Formula	Space group	System	Functional	WF [eV]
Co2NbSn	Fm-3m	(111) surface, ending in Co over Sn	r²SCAN	3.8
Bi2Cu3O8	P21/c	(010) surface, ending in Bi over O	r²SCAN	4.2
ZrCoSi	Pnma	(101) surface, ending in Zr2Si over Co	r²SCAN	3.4
La3Mn4Sn4 (001)	Immm	outermost layer half a layer of La, subsurface LaSn2	r²SCAN	2.4
Ca3Ga4Ge2 (100)	C2/m	outermost layer Ca, subsurface Ga	r²SCAN	3.0
CNY4 (011)	Imma	outermost layer C, subsurface 3 Y	r²SCAN	4.1
PdSbTi6 (100)	Pm-3	outermost layer Ti, subsurface Ti2Pd	r²SCAN	3.6
Cu2GeSe3	Cc	(010) surface, ending in Cu2Se2 over CuGeSe2	r²SCAN	5.6
IrMgPdSn (100)	F-43m	outermost layer half a layer of MgSn, subsurface IrPd	r²SCAN	3.8
Mg4Sr3Y (100)	P4/mmm	outermost layer Sr3Y, subsurface 4 Mg	r²SCAN	2.7
CoNiSi4	P4/mmm	(100) surface, ending in CoSi2 over NiSi2	r²SCAN	5.0
CaRh4Sc3 (10-11)	R-3m	outermost layer Ca, subsurface Rh	r²SCAN	2.6
Ni2Y (100)	Fd-3m	outermost layer half a layer of Y, subsurface 2 Ni	r²SCAN	3.2
AgLa3Zn2 (001)	P4/mmm	outermost layer La, subsurface Zn, La and Zn	r²SCAN	2.9
Sc5WRu6	Cmmm	(001) surface, ending in 3 Ru over Sc2W	r²SCAN	3.9
Al8Cu4U (100)	I4/mmm	outermost layer Al, subsurface Al and 4 Cu	r²SCAN	4.5
CaCdSn (10-10)	P-62m	outermost layer Ca, subsurface Sn	r²SCAN	3.1
CP2Sc6Se3 (001)	C2/m	outermost layer Sc, subsurface Se	r²SCAN	3.8
Al12CoMn (100)	Amm2	outermost layer Al, subsurface 2 Al	r²SCAN	4.0
silver indium selenide (0001)	R-3m	outermost layer half a layer of In, subsurface Se	r²SCAN	5.3
GaLa2Rh (100)	P2_1/m	outermost layer Ga, subsurface La	r²SCAN	3.1
Cr6MgP4 (0001)	P-6m2	outermost layer MgCr3P, subsurface Cr3P3	r²SCAN	3.9
Au2P4Sr (013)	Fddd	outermost layer half a layer of SrAu2, subsurface P	r²SCAN	4.1
Ir3Sc4Zn (0001)	R-3m	outermost layer Sc, subsurface Ir and Sc	r²SCAN	2.9
Hf6NiSb2	P-62m	(0001) surface, ending in Hf3Sb2 over Hf3Ni	r²SCAN	4.0
AlFe2 (0001)	P-3m1	outermost layer Al, subsurface Fe	r²SCAN	4.1
NiSn6Tm2 (001)	Cmmm	outermost layer Tm2Sn2, subsurface NiSn4	r²SCAN	3.7
Au3In3Sr (001)	Pmmn	outermost layer Sr, subsurface In	r²SCAN	2.8
Al12Fe7 (010)	P-1	outermost layer Al, subsurface FeAl	r²SCAN	4.4
hexagonal Pd2Ge	P-62m	(11-21) surface, ending in 2 Ge over 2 Pd	r²SCAN	4.9
Cu2PdPt3 (0001)	P-3m1	outermost layer Pt, subsurface Cu, Pt and Cu	r²SCAN	5.7
Nb2PdRuSn2 (001)	I-42d	outermost layer RuPd, subsurface Nb2Sn2	r²SCAN	3.9